First-principles data

Task: estimate the G0W0 for the filled bands (from r2SCAN, with r2SCAN's spin-orbit coupling) result for BaCu₂S₂ (I4₁/amd, No. 141).
Answer: theoretical G0W0 band gap 2.56 eV, upper VB width Wv (G0W0) 4.97 eV and theoretical difference between the band gap and the upper valence bandwidth, Eg − Wv (G0W0) -2.41 eV
As measured, BaCu2S2 (phase not stated) has a band gap of 2.3 eV.